Formula & Space group & Functional & Density [g/cm³] & Mean distance to the nearest neighbour [Å] & Lattice constant a [Å] & Lattice constant b [Å] & Lattice constant c [Å] & Β of the conventional cell [°] \\
\hline
ordered AsSe$_{1.5}$S$_{0.5}$ & Cm & HSE06+D3 & 4.700 & 2.313 & 15.31 & 3.796 & 12.18 & 123.3 \\